DFT results

When Sn on In's site with added F near the interface of amorphous HfO2 on amorphous In2O3 (3.0 Å into the amorphous In2O3 from interface 1) is calculated with TASK (remark: one site in one model; shallow levels aren't counted), the stable charge with the Fermi level at the VBM of amorphous In2O3 is 2 e and the stable charge with the Fermi level at the CBM of amorphous In2O3 is 0.00 e.